Crystal, Space group, Case, Functional, Remark, Result
CoFe₂Pt, I-4m2, "(100) surface, 7.2 Å film", HISS, doubtful: it includes the strain energy of another functional's geometry, surface energy per unit area 1.52 J/m²
TiVMo2N4, P-6m2, -, hybrid DFT (HSE06), -, "near-Fermi-level density of states (DOS, window half-width ≈ 0.2 eV) 0.303 states/eV per atom"
In5GaP2As4, P3m1, "neutral As vacancy (site 2 of 4), 48-atom cell, from the pure elements", DFT-PBEsol, -, energy of formation 2.28 eV
P₆Sc₅Y, C2/m, "(010) surface, 16.9 Å film", hybrid DFT (HSE06), -, vacuum work function 4.40 eV
BaCoSi, P4/nmm, -, DFT-PBEsol, -, "near-Fermi-level density of states (DOS, window half-width ≈ 0.2 eV) 0.719 states/eV per atom; spin polarization around the Fermi energy -9.19 %; modulus of rigidity (Hill average) 17.33 GPa; Hill-averaged Young's modulus 43.37 GPa; C11 96.23 GPa; C12 19.62 GPa"
As₃GaIn₆P₄, Cm, "Ge-on-As substitution (Ge_As) (next to 4 In), 1 in 9", PET-OMAD-S (machine-learned potential), -, substitution energy 1.17 eV
NiSe₂, P-3m1, "two-dimensional crystal, 3 layers", DFT (r2SCAN), -, "near-Fermi-level density of states (DOS, window half-width ≈ 0.2 eV) 0.479 states/eV per atom"
Hf₂S₄Te₂V, C2/m, -, rVV10, -, a 19.39 Å; lattice parameter b 3.572 Å; cell parameter along the c axis 6.634 Å; crystal density 5.758 g/cm^3; average distance from each atom to its closest neighbor 2.577 Å; interaxial angle β in the conventional cell 96.44 deg